DFT results

- Co1 Mg1 O2 (space group Pmn21): rigid-ion Morse (force field) (remark: not the ground state) bulk modulus B_0 105 GPa
- Al1 Bi3 Ga2 (space group P63mc): PET-OMat-S (machine-learned potential) bulk modulus B_0 36 GPa